Simulation summary

Compound  Theory  Remark  Thermodynamic energy threshold E_thr at 0 K [eV]
dissociative electron attachment to gas-phase AlF3 yielding F⁻ and AlF2  r2SCAN-D4//ωB97X-D3(BJ)  not checked against measurements  3.20